Calculated properties

Mn2TlAs2 (space group I4/mmm) by r2SCAN => magnetic moment per atom 0.00 μB per atom